First-principles data

optPBE-vdW run on monoclinic InGa₂S₃ [C2/m] finished: E_form = -0.66 eV per atom
r2SCAN+rVV10 run on thiourea (CH4N2S) phase VI [Pnma], at 3 GPa finished: computed lowest direct band-gap energy E_dir = 3.449 eV